[r2SCAN+rVV10] Ir adatom on Cu(110) (remark: this method missed its lab check on metal adatoms; the adatom is metastable, as it's lower once it enters or rearranges the surface): adsorption energy relative to the free atom (negative = bound) = -5.595 eV